Calculated properties

1. tetragonal LiInTa<sub>2</sub>N<sub>4</sub> (I-4m2): DFT-PBEsol density 10.62 g/cm³, mean distance to the nearest neighbour 2.176 Å, lattice constant a 4.351 Å, lattice constant c 8.914 Å, mean distance from the In site to its 6 nearest neighbours 2.207 Å
2. trigonal ZrSnTe<sub>4</sub> (P-3m1): PBE+D3(BJ) density 6.670 g/cm³, mean distance to the nearest neighbour 2.923 Å, lattice constant a 3.999 Å, lattice constant c 12.95 Å, mean distance from the Te site to its 3 nearest neighbours 2.923 Å